{"compound": "clean Mo(110)", "system": "F atom (bonded to 3 Mo of the surface) of the adsorbed product of the step WF5* → WF4* + F* (earlier: WF6 dissociates at its bond to F), coverage 0.89 × 10¹⁴ cm⁻²", "method": "PBEsol ΔSCF on r²SCAN+rVV10 geometries", "remark": "its lab check passed, but had no case like this; the product may have lower forms", "core-level F 1s binding energy (from the Fermi level, calibrated to one measured line) [eV]": 684.73}
{"compound": "211 MAX phase V2AlC", "method": "r²SCAN", "remark": "not checked against measurements", "product ρλ of resistivity and mean free path (constant mean free path, along a) [×10⁻¹⁶ Ω m²]": 8.82, "product ρλ of resistivity and mean free path (constant mean free path, along c) [×10⁻¹⁶ Ω m²]": 31.2, "product ρλ of resistivity and mean free path (constant mean free path, averaged over directions) [×10⁻¹⁶ Ω m²]": 11.6}
{"compound": "a-InGaZnO4 at a low density of 4.75 g/cm³", "system": "O atom (bonded to 1 In, 1 Ga and 1 Zn at 1.85 to 2.11 Å), quenched, defect-free, sample ID 1", "method": "r²SCAN with semicore states", "remark": "such values missed their lab check; a learned potential made the glass", "quadrupole coupling C_Q of ¹⁷O [MHz]": 5.85}
{"compound": "bare (100) face of TiN vs. amorphous SiO2 with 4.1 OH per nm²", "system": "initial uptake of bis(tert-butylimido)bis(dimethylamido)molybdenum after the inhibitor butanethiol (100 Pa; a layer with a one-molecule gap in each cell wherever it stays), at 10 Pa precursor", "method": "transition-state theory on rev-vdW-DF2//r²SCAN+rVV10 (no better than guessing on published processes)", "remark": "this method missed its lab check on sticking probabilities; first steps on ideal surfaces, not a film's selectivity; one patch of a glass that a learned potential made; the slab has a lower form; this approach missed its lab check on selectivity; uptake on SiO2 may be too high; uptake on TiN(100) is rough", "log10 of the uptake rate on TiN(100) over that on SiO2 (150 °C)": -75.1, "log10 of the uptake rate on TiN(100) over that on SiO2 (250 °C)": -62.9, "log10 of the uptake rate on TiN(100) over that on SiO2 (350 °C)": -54.6}
{"compound": "amorphous InGaZnO_x (In/Ga/Zn molar ratio 2/1/2)", "system": "O atom (of a hydroxyl; neighbours In at 2.12 Å (which has 6 O), Zn at 2.15 Å (5 O), In at 2.34 Å (6 O); H at 1.005 Å; 1.0 Å from the defect) at interstitial H (charge +1; as a hydroxyl; nearest metals In at 2.5 Å, In at 2.7 Å, In at 2.8 Å, Zn at 2.8 Å and In at 2.9 Å)", "method": "r²SCAN with half a core hole", "remark": "such values missed their lab check; a learned potential made the glass; includes a lasting rearrangement of the glass", "shift of the onset of the O K-edge absorption (relative to the same atom without the defect) [eV]": 1.65, "shift of the centroid of the O K-edge absorption (relative to the same atom without the defect) [eV]": 1.85}
{"compound": "gaseous Al(iPr)3", "system": "name: triisopropylaluminium", "method": "ωB97M-V//ωB97X-D3(BJ)", "change in the cation's energy on relaxing from the neutral's geometry [eV]": -0.75}
{"compound": "amorphous InGaZnO_x (In/Ga/Zn molar ratio 4/1/1)", "system": "nearest metal to an H on metal at interstitial H (charge -1)", "method": "HSE06 ΔSCF on r²SCAN geometries", "remark": "not checked against measurements; a learned potential made the glass; some sites aren't minima in HSE06; some sites include a lasting rearrangement of the glass; most sites probably have a lower form", "scatter (1σ) of the core-level In 3d binding-energy shift (over 11 sites where that is In) [eV]": 0.19}
{"compound": "reaction Co(acac)3(g) + 2/3 Si3H8(g) → CoSi2(s) + 2 CH3CCH(g) + 3 CH2CO(g) + 3 CO(g) + 37/6 H2(g)", "system": "acac: acetylacetonate", "method": "ωB97M-V with measured sublimation enthalpies and rev-vdW-DF2's formation energy of the solid", "remark": "this method missed its lab check", "reaction enthalpy at 298 K [eV]": 8.92}
{"compound": "unsupported 6-cation-layer (100) slab cleaved from ferroelectric o-Hf0.5Zr0.5O2 (Pca21)", "system": "polar axis along c, alternating Hf and Zr planes, clean surfaces", "method": "one-shot HSE06 on r²SCAN+rVV10 orbitals and geometries", "remark": "this method missed its lab check; the k-mesh can miss a band edge", "ionisation energy (from the bulk band edge, polarization's positive face) [eV]": 8.54, "ionisation energy (from the bulk band edge, polarization's negative face) [eV]": 8.73}
{"compound": "Ir(CO)4* dissociation into Ir(CO)3* and CO* on Ir(111)", "method": "rev-vdW-DF2", "Ir-O distance in the transition state (breaking bond) [Å]": 2.77, "magnitude of the transition state's imaginary frequency (rigid slab) [cm-1]": 109, "net Bader charge on the adsorbate in the transition state [e]": -0.45, "zero-point correction to the forward barrier [eV]": -0.02}
{"compound": "complexation of aqueous Hf(OH)4(H2O)2 by C6H8O7 to form Hf(C6H5O7)(OH)(H2O)3 plus 2 H2O", "system": "ligand, in any protonation state: citrate", "method": "PBE0-D3(BJ)/SMD//B3LYP-D4 with no outer waters", "remark": "not checked against measurements, and ωB97M-V/SMD's mean absolute error on binding constants is 8.1 log units", "log10 of the equilibrium constant at 25 °C": 13.6}
{"compound": "clean W(110)", "system": "reaction Hf(MeCp)2Me(OMe) → C14H19HfO* + H* (by C-H scission; Hf(MeCp)2Me(OMe) = methoxo(methyl)bis(methylcyclopentadienyl)hafnium) at a full inhibitor layer of trimethoxy(propyl)silane (bound by Si(nPr)(OMe)3 → SiC5H13O2* + CH2O* + ½ H2; 2.0 per nm²), lateral cell area: 1.48 nm²", "method": "rev-vdW-DF2//r²SCAN+rVV10", "remark": "not checked against measurements; a product has no bond to the surface, and might desorb; the reference layer relaxed to a lower form", "reaction energy (from the separated reactants to the adsorbed products) [eV]": 0.21}
{"compound": "Me-amd* + CH3CH2OH* → HMe-amd* + CH3CH2O* on the Ru(0001) surface", "system": "HMe-amd: N,N'-dimethylacetamidine, Me-amd: N,N'-dimethylacetamidinate", "method": "rev-vdW-DF2", "O-H distance in the transition state (breaking bond) [Å]": 1.17, "N-H distance in the transition state (forming bond) [Å]": 1.33, "magnitude of the transition state's imaginary frequency (rigid slab) [cm-1]": 585, "net Bader charge on the adsorbate in the transition state [e]": -0.46, "zero-point correction to the forward barrier [eV]": -0.08}
{"compound": "Si(111):H (1 H per top Si)", "system": "etch step (*Si)GeI3 → *SiI + GeI2(g) (GeI2 leaving), periodic slab with a lateral area of 1.15 nm²", "method": "RPBE//r²SCAN+rVV10", "remark": "r2SCAN+rVV10 missed its lab check on desorption", "reaction energy (to the separated products) [eV]": -0.26}
{"compound": "amorphous In-Zn-O with In:Zn = 1:2", "system": "O atom (bonded to 2 In and 2 Zn; 3.69 Å from the defect) at interstitial H (charge -1; as a hydroxyl; nearest metals Zn at 2.3 Å, Zn at 2.4 Å, Zn at 2.5 Å, In at 2.8 Å and Zn at 3.0 Å)", "method": "HSE06 on r²SCAN geometries", "remark": "such values missed their lab check; a learned potential made the glass; metals trap two of the electrons, and in HSE06 such forms are almost never as stable as charge +1", "quadrupole coupling C_Q of ¹⁷O [MHz]": -3.51}
{"compound": "α-Al2O3", "space_group": "R-3c", "system": "interstitial Fe atom (Fe_i), charge -1, spin 1/2, about C1 symmetry, nucleus: Al with 4 O at 1.79 to 2.04 Å and 1 Fe at 2.16 Å, 2.16 Å from the atom with the most spin", "method": "DD-PBE0 on HSE06 geometries", "remark": "this charge is never the stable one", "quadrupole coupling eQVzz/h of ²⁷Al [MHz]": -15.2, "net spin on the atom (in its Voronoi cell) [electrons]": -0.109}
{"compound": "amorphous Si3N4 with 4.3×10¹⁴ cm⁻² NH2 and 4.3×10¹⁴ cm⁻² NH", "system": "reaction N-H* + Ru(EtCp)2 → N-Ru(EtCp)* + EtCpH (Ru(EtCp)2 = bis(ethylcyclopentadienyl)ruthenium) at a full inhibitor layer of hexafluoroacetylacetone (enol) (bound by Hhfac + NH2* → C5HO2F6* + NH3; 1.7 per nm²), less one molecule per cell,, 1.16 nm² periodic slab, gas held at 10 Pa", "method": "transition-state theory on rev-vdW-DF2//r²SCAN+rVV10", "remark": "not checked against measurements; its edge-sharing tetrahedra may be unusually reactive; one patch of a glass that a learned potential made; the slab has a lower form; with estimated vibrations", "Arrhenius activation energy of the reaction from the adsorbed state (250 °C) [eV]": 2.41, "log10 of the rate constant of the reaction from the adsorbed state in s⁻¹ (250 °C)": -10.3, "log10 of the reverse rate constant in s⁻¹ (250 °C)": 5.7, "Arrhenius activation energy of desorption of the gaseous product (250 °C) [eV]": 1.15, "log10 of the rate constant of desorption of the gaseous product in s⁻¹ (250 °C)": 7.3, "log10 of the reaction probability per collision (250 °C)": -19.2}
{"compound": "gas-phase reaction SiCl3(CH2CH2CH3) + Si(OH)(NH2)3 → Si(NH2)3(OSiCl2(CH2CH2CH3)) + HCl", "system": "second reactant: a molecular model of a silanol on nitride; surface modeled: silicon nitride", "method": "transition-state theory with Eckart tunneling on PBE0-D3(BJ)//ωB97X-D3(BJ)", "remark": "not checked against measurements; part of the path wasn't followed, so the barrier may be higher", "log10 of the rate constant in cm³ molecule⁻¹ s⁻¹ (100 °C, high-pressure limit)": -21.3, "log10 of the rate constant in cm³ molecule⁻¹ s⁻¹ (200 °C, high-pressure limit)": -20.3, "log10 of the rate constant in cm³ molecule⁻¹ s⁻¹ (300 °C, high-pressure limit)": -19.6, "log10 of the rate constant in cm³ molecule⁻¹ s⁻¹ (400 °C, high-pressure limit)": -19.1}
{"compound": "SiHI3 surface species on a NbSi2(10-12) slab with silicon termination", "method": "rev-vdW-DF2", "remark": "this method missed its lab check; an adsorbate has partly split; some starts fell apart, so it may be short-lived", "adsorption energy (negative if bound) [eV]": -1.69, "formation energy (against HI(g), SiH4(g) and H2(g)) [eV]": -3.70}
{"compound": "oxygen vacancy near the a-HfO2/a-InGa3Zn2O8 interface", "system": "within non-crystalline HfO2, 2.0 Å from interface no. 1", "method": "TASK", "remark": "one site in one model; one charge is only metastable; includes a wider rearrangement of the stack; a lower structure may be missing; the same calculation in HSE06 missed its lab check", "transition level above valence band of amorphous InGa3Zn2O8 (+2/+1) [eV]": 4.75, "transition level above valence band of amorphous InGa3Zn2O8 (+2/0) [eV]": 4.06}
{"compound": "La substituting for Hf paired with an O vacancy at the 180° domain wall on (010) in polar orthorhombic (Pca2₁) HfO2", "system": "tetragonal order retained and polar layers in registry across the DW, defect charge +1, sites (0, 0, 0) and (-0.25, -0.25, -0.25) of the nonpolar reference cell, O site coordination 3, 1 pair/53 Å² of DW, DW propagation by intra-tetrahedral O displacement", "method": "r²SCAN on r²SCAN+rVV10 geometries", "remark": "not checked against measurements", "barrier for the same area of wall without the defect [eV]": 0.282}
{"compound": "densified amorphous SiO2", "system": "one NO molecule, at one cell's bottleneck, in a ring of 9 Si and 9 O atoms, centred 2.04 Å from the nearest atom of the undisturbed glass, closest contact N to O 2.23 Å", "method": "r²SCAN+rVV10", "remark": "not checked against measurements; the glass is a bond-switching model; the search can miss sites where the gas takes an electron or reacts", "barrier to permeation (highest point of the easiest path through the glass, relative to the free gas) [eV]": 1.48, "barrier to diffusion (highest point of the easiest path through the glass, relative to the lowest site) [eV]": 1.68, "zero-point correction to the barrier to permeation [eV]": 0.06}
{"compound": "O vacancy decorated with 2 H atoms near the (001) interface of monoclinic HfO2 on amorphous SiO2", "system": "interface 1, 1.5 Å deep in the monoclinic HfO2", "method": "r²SCAN", "remark": "one site in one model; not checked against measurements", "binding energy (positive if bound) relative to 2 free H atoms (Fermi level at the CBM of monoclinic HfO2) [eV]": 6.46}
{"compound": "dissociation of adsorbed SiCl2I2 into SiCl2I* and I* on Si-terminated t-MoSi2(112) (tetragonal)", "method": "harmonic transition-state theory on rev-vdW-DF2", "remark": "this method missed its lab check on barriers; an adsorbate has partly split", "log10 of the forward rate constant in s⁻¹ (200 °C)": 10.9, "log10 of the forward rate constant in s⁻¹ (300 °C)": 11.2, "log10 of the forward rate constant in s⁻¹ (400 °C)": 11.4}
{"compound": "Pt single atom + V_Se(top) in free-standing GaSe monolayer", "method": "HSE06+rVV10 on r²SCAN+rVV10 geometries", "remark": "not checked against measurements; the path crosses beside the opening; a trap on the path costs more to leave; from below, a trap on the path costs more to leave", "barrier to pass through the sheet from where it lands (from above) [eV]": 3.06, "barrier to pass through the sheet from where it lands (from below) [eV]": 0.33}
{"compound": "wurtzite BeO", "space_group": "P63mc", "system": "S substitutional on O (SO), defect charge q = 0, orientation-averaged", "method": "PBEsol (partly with r²SCAN force constants) + T-matrix and Boltzmann transport", "remark": "the same calculation in r2SCAN missed its lab check", "lattice thermal conductivity at 300 K (1e17 defects/cm³) [W/(m K)]": 371, "lattice thermal conductivity at 300 K (1e18 defects/cm³) [W/(m K)]": 367, "lattice thermal conductivity at 300 K (1e19 defects/cm³) [W/(m K)]": 340, "lattice thermal conductivity at 300 K (1e20 defects/cm³) [W/(m K)]": 221, "lattice thermal conductivity at 300 K (1e21 defects/cm³) [W/(m K)]": 91.6}
{"compound": "Pca2₁ HfO2 with 3.12% Ca on cation sites, compensated by vacancies on 1.56% of O sites", "system": "Hf31CaO63 SQS supercell, one configuration, matched to the polar phase's (001) plane at -3% biaxial strain, own lowest-energy orientation", "method": "r²SCAN+rVV10", "mean Bader charge of Ca [e]": 1.57, "mean Bader charge of Hf [e]": 2.72, "mean Bader charge of O [e]": -1.36}
{"compound": "organosilica glass (SiCOH) with equimolar CH3 and Si (model composition Si22C22O33H66)", "system": "reaction Si-CH3 + HF → Si-F + CH4 of one molecule with one Si-CH3 bond, one bond chosen as representative, 1.84 Å long, coordination 3 O + 1 C at the attacked Si and 3 H + 1 Si at the leaving C, angles to the bond at that C 110°, 111°, 113°", "method": "rev-vdW-DF2 on r²SCAN+rVV10 geometries", "remark": "the same calculation in r2SCAN+rVV10 missed its lab check on reaction energies; the glass is a bond-switching model", "reaction energy (from the free gas and the empty glass, with the by-product removed to the gas, negative if favourable) [eV]": -1.44}
{"compound": "Dy-doped m-ZrO2 (P21/c), 12.5 cat% Dy, with 3.12% compensating O vacancies", "system": "fully relaxed Zr28Dy4O62 supercell, one special quasi-random structure", "method": "r²SCAN+rVV10", "remark": "not checked against measurements; a more distorted form of the stress-free polar phase is lower", "energy relative to the polar Pca21 phase [meV per formula unit]": -27.8}
{"compound": "surface reaction TiI4(ads) + AlCl3(ads) → AlCl3I(ads) + TiI3(ads) on Al-terminated Al3Ti(110)", "method": "harmonic transition-state theory on r²SCAN+rVV10//rev-vdW-DF2", "remark": "the same calculation in rev-vdW-DF2 missed its lab check on barriers; may include the slab's own magnetism; the program warned about an electronic state; only an estimate, as no saddle converged", "log10 of the forward rate constant in s⁻¹ (200 °C, per site at unit coverages)": -4.3, "log10 of the forward rate constant in s⁻¹ (300 °C, per site at unit coverages)": -1.3, "log10 of the forward rate constant in s⁻¹ (400 °C, per site at unit coverages)": 0.9, "log10 of the backward rate constant in s⁻¹ (300 °C, per site at unit coverages)": 5.6}
{"compound": "polycrystalline fcc Rh interconnect line with no liner", "system": "depth-to-width ratio 2, at 295 K, specularity p = 0, grain length equal to conductor width", "method": "r²SCAN + a Boltzmann-Landauer line model", "remark": "not checked against measurements; some of the line model's inputs missed their lab checks; the functionals differ widely on the bulk resistivity", "total resistivity (8 nm wide trench) [μΩ cm]": 12.6, "total resistivity (10 nm wide trench) [μΩ cm]": 11.0, "total resistivity (15 nm wide trench) [μΩ cm]": 8.76, "total resistivity (20 nm wide trench) [μΩ cm]": 7.67, "total resistivity (50 nm wide trench) [μΩ cm]": 5.74}
{"compound": "polar orthorhombic (Pca21) Hf0.5Zr0.5O2 with Be on 6.25% of the cation sites and compensating vacancies on 3.12% of the O sites", "system": "stress-free, one quasi-random Hf15Zr15Be2O62 cell", "method": "LDA", "remark": "not checked against measurements", "lattice constant a [Å]": 5.182, "lattice constant b [Å]": 4.995, "lattice constant c [Å]": 5.035}